Calculated properties

formula & symmetry & method & lowest optical phonon at the zone centre (negative if imaginary) [cm⁻¹] \\
\hline
monoclinic Na2ZnSnSTe3 & Cm & PET-OMat-S (machine-learned potential) & 42.02 \\